{"compound": "CsIrS2", "space_group": "R3m", "method": "rVV10", "V/N [Å³/atom]": 23}